According to r2SCAN+rVV10, one S atom on free-standing graphene with a four-atom hole (one C and its three neighbours) (remark: bonds of the sheet break open; only between two bound sites, not for getting free; leaving the opening costs more) has a zero-point energy correction to the permeation barrier from the adsorption site of -0.01 eV. At the r2SCAN+rVV10 level, one F atom on free-standing graphene with a divacancy whose 4 rim atoms are replaced by O (remark: the atom probably desorbs more easily than it passes) shows a zero-point energy correction to the permeation barrier from the adsorption site of -0.02 eV. According to r2SCAN+rVV10, one hydrogen atom on free-standing monolayer hexagonal BN with a Stone–Wales defect (the relaxed defect's two sides differ, and one is called the upper) (remark: the atom heals the defect; the atom probably desorbs more easily than it passes) has a zero-point correction to the barrier to pass through the sheet from where it lands (from above) of 0.04 eV.